{"formula": "Si(111):H (1 H per top Si)", "case": "etch step (*Si)GeHCl2 + HF(g) → *SiH + GeHCl2F(g) (HF breaking the last Ge-Si back bond), supercell cross-section 1.15 nm²", "xc": "transition-state theory on HSE06-D3(BJ)//r²SCAN+rVV10", "remark": "r2SCAN+rVV10 missed its lab check on barriers", "log10 of the reaction rate per free site in s⁻¹ from the gas phase at 1 Torr and 25 °C": -29.2, "log10 of the reaction rate per free site in s⁻¹ from the gas phase at 1 Torr and 250 °C": -15.5, "log10 of the reaction rate per free site in s⁻¹ from the gas phase at 1 Torr and 600 °C": -8.1, "log10 of the forward rate constant (s⁻¹) at 25 °C, starting from the adsorbed reactant": -23.8, "log10 of the forward rate constant (s⁻¹) at 250 °C, starting from the adsorbed reactant": -8.6}